* C11H15LaO10 in P-1: r2SCAN+rVV10 shifted to the HSE06 gap refractive index at 589 nm (at 23° from a) 1.59, refractive index at 589 nm (at 34° from c) 1.76, refractive index at 589 nm (at 41° from b) 1.79
* C13H22N2O2 in P-1: r2SCAN+rVV10 shifted to the HSE06 gap refractive index at 589 nm (at 41° from b) 1.57, refractive index at 589 nm (at 21° from c) 1.66, refractive index at 589 nm (at 31° from a) 1.68
* monoclinic Na₂Bi(CO₃)(PO₄) in P2₁/m: r2SCAN shifted to the HSE06 gap+SOC refractive index at 589 nm (along b) 1.74, refractive index at 589 nm (at 34° from a) 1.74, refractive index at 589 nm (at 35° from c) 1.80
* monoclinic Hg₂TcO₂F₄ in C2/m: r2SCAN+rVV10 shifted to the HSE06 gap refractive index at 589 nm (along b) 2.00, refractive index at 589 nm (at 34° from a) 2.17, refractive index at 589 nm (at 52° from c) 3.13
* Au3Sb2F18 in P21/c: r2SCAN+rVV10 shifted to the HSE06 gap refractive index at 589 nm (nearly perpendicular to the bc plane) 1.61, refractive index at 589 nm (along b) 1.81, refractive index at 589 nm (at 8° from c) 1.85
* orthorhombic Sr₂BeHfS₅ in Cmc2₁: r2SCAN shifted to the HSE06 gap refractive index at 589 nm (along a) 2.61, refractive index at 589 nm (along b) 2.53, refractive index at 589 nm (along c) 2.42
* LiGaH4 in Cmcm: r2SCAN shifted to the HSE06 gap refractive index at 589 nm (along a) 1.77, refractive index at 589 nm (along b) 1.80, refractive index at 589 nm (along c) 1.75
* PbCd2Cl6 in P-31m: r2SCAN shifted to the HSE06 gap+SOC refractive index at 589 nm (across c) 2.02, refractive index at 589 nm (along c) 2.00
* Ra3MgTaNbO9 in P3m1: r2SCAN shifted to the HSE06 gap refractive index at 589 nm (across c) 2.14, refractive index at 589 nm (along c) 2.11
* tetragonal Ba₈Bi₅F in I4̄: r2SCAN shifted to the HSE06 gap+SOC refractive index at 589 nm (across c) 3.14, refractive index at 589 nm (along c) 3.37
* orthorhombic Zr₂I₅Cl in Amm2: r2SCAN+rVV10 shifted to the HSE06 gap refractive index at 589 nm (along a) 1.05, refractive index at 589 nm (along b) 2.38, refractive index at 589 nm (along c) 2.27
* rhombohedral Li₂AgSbBr₆ in R3: r2SCAN+rVV10 shifted to the HSE06 gap refractive index at 589 nm (across c) 2.38, refractive index at 589 nm (along c) 2.37
* Ca2ZnWN4 in Pmn21: r2SCAN shifted to the HSE06 gap refractive index at 589 nm (along a) 2.48, refractive index at 589 nm (along b) 2.36, refractive index at 589 nm (along c) 2.40
* orthorhombic RbKPtS₂ in Imm2: r2SCAN+rVV10 shifted to the HSE06 gap refractive index at 589 nm (along a) 2.73, refractive index at 589 nm (along b) 2.35, refractive index at 589 nm (along c) 2.03
* monoclinic CsCdAsSe₃ in P2₁/c: r2SCAN+rVV10 shifted to the HSE06 gap refractive index at 589 nm (perpendicular to the bc plane) 2.36, refractive index at 589 nm (along b) 2.60, refractive index at 589 nm (along c) 2.66
* tetragonal NH₄OCN in P4/nmm: r2SCAN+rVV10 shifted to the HSE06 gap refractive index at 589 nm (across c) 1.48, refractive index at 589 nm (along c) 1.88
* orthorhombic LuO(NO₃) in Aem2: r2SCAN+rVV10 shifted to the HSE06 gap refractive index at 589 nm (along a) 1.88, refractive index at 589 nm (along b) 1.91, refractive index at 589 nm (along c) 1.78
* rhombohedral KAg₂AsBr₆ in R3: r2SCAN+rVV10 shifted to the HSE06 gap refractive index at 589 nm (across c) 2.33, refractive index at 589 nm (along c) 2.31
* monoclinic KPrPdO₃ in C2/m: r2SCAN shifted to the HSE06 gap refractive index at 589 nm (at 3° from c) 2.03, refractive index at 589 nm (nearly perpendicular to the bc plane) 2.30, refractive index at 589 nm (along b) 2.41
* Sn2SiS4 in P21/c: r2SCAN+rVV10 shifted to the HSE06 gap refractive index at 589 nm (along b) 2.83, refractive index at 589 nm (nearly perpendicular to the ab plane) 2.91, refractive index at 589 nm (at 5° from a) 3.04
* Cs2HI in R-3m: r2SCAN+rVV10 shifted to the HSE06 gap refractive index at 589 nm (across c) 1.74, refractive index at 589 nm (along c) 1.77
* La3VO5(OH)3 in P21/m: r2SCAN+U shifted to the HSE06 gap refractive index at 589 nm (along b) 1.91, refractive index at 589 nm (at 28° from a) 1.92, refractive index at 589 nm (at 42° from c) 1.95
* orthorhombic CaZnOS in Pnma: r2SCAN shifted to the HSE06 gap refractive index at 589 nm (along a) 2.07, refractive index at 589 nm (along b) 2.19, refractive index at 589 nm (along c) 2.09
* monoclinic Pb₂RuF₈ in C2/m: r2SCAN shifted to the HSE06 gap refractive index at 589 nm (at 46° from c) 1.74, refractive index at 589 nm (along b) 1.75, refractive index at 589 nm (at 26° from a) 1.80
* monoclinic Ga₂TeS₂ in Cc: r2SCAN shifted to the HSE06 gap refractive index at 589 nm (at 20° from a) 2.79, refractive index at 589 nm (along b) 3.01, refractive index at 589 nm (at 50° from c) 2.99
* tetragonal RbAg₃Br₄ in I4̄2m: r2SCAN+rVV10 shifted to the HSE06 gap refractive index at 589 nm (across c) 2.16, refractive index at 589 nm (along c) 1.93
* Rb2Mn3O4 in C2/c: r2SCAN+U shifted to the HSE06 gap refractive index at 589 nm (along b) 1.96, refractive index at 589 nm (at 32° from a) 1.96, refractive index at 589 nm (at 43° from c) 1.98
* monoclinic TlCrF₄ in C2/c: r2SCAN+U shifted to the HSE06 gap refractive index at 589 nm (at 3° from a) 1.77, refractive index at 589 nm (nearly perpendicular to the ab plane) 1.78, refractive index at 589 nm (along b) 1.79
* monoclinic CdMnPa₂O₈ in C2: r2SCAN shifted to the HSE06 gap refractive index at 589 nm (at 53° from c) 2.43, refractive index at 589 nm (along b) 2.44, refractive index at 589 nm (at 12° from a) 2.53
* rhombohedral Ca₂CdIrO₆ in R3̄: r2SCAN shifted to the HSE06 gap refractive index at 589 nm (across c) 3.01, refractive index at 589 nm (along c) 3.05
* monoclinic Ag₂CdGeTe₂Se₂ in C2: r2SCAN+rVV10 shifted to the HSE06 gap refractive index at 589 nm (along b) 2.91, refractive index at 589 nm (along c) 2.92, refractive index at 589 nm (perpendicular to the bc plane) 3.73
* rhombohedral RbAuCl₂ in R3̄m: r2SCAN shifted to the HSE06 gap+SOC refractive index at 589 nm (across c) 1.54, refractive index at 589 nm (along c) 1.71